DFT results

GGA-PBEsol run on K2CdZnF6 (space group Fm-3m) finished: heat of formation = -2.5 eV per atom
TPSS run on NbNiGe (space group F-43m) finished: heat of formation = -0.3 eV per atom
mBEEF run on Ag2AlBSe4 (space group I-4) finished: heat of formation = -0.4 eV per atom
r²SCAN run on Ni3PdSi8 (space group Pm-3m) finished: heat of formation = -0.3 eV per atom
MACE-MPA-0 (machine-learned potential) run on Sr2As2O2Se3 (space group C2/m) finished: heat of formation = -1.5 eV per atom
r²SCAN run on Cs2Sr2PAs (space group P4mm) finished: heat of formation = -1.0 eV per atom
RPA@r²SCAN run on SrP3 (space group C2/m) finished: heat of formation = -0.8 eV per atom
vdW-DF2 run on Bi2Sn3As6 (space group R3m) finished: heat of formation = 0.0 eV per atom
DFT-LDA run on Cr3Si-type Nb3Rh finished: heat of formation = -0.3 eV per atom
GGA-PBEsol run on ZrMoSi (space group P-62m) finished: heat of formation = -0.7 eV per atom
DFT-LDA run on NaCdP (space group F-43m) finished: heat of formation = -0.3 eV per atom
HSE run on Cu4Ta3NbO12 (space group C2) finished: heat of formation = -2.2 eV per atom
GGA-PBEsol run on La2InNiB2N2 (space group P-4m2) finished: heat of formation = -0.8 eV per atom
r²SCAN run on YNi4Cu (space group F-43m) finished: heat of formation = -0.2 eV per atom
r²SCAN+D3(BJ)-ATM run on Cs2RbTlCl4 (space group I4/mmm) finished: heat of formation = -2.0 eV per atom
r²SCAN run on NaPd2H (space group Fd-3m) finished: heat of formation = -0.2 eV per atom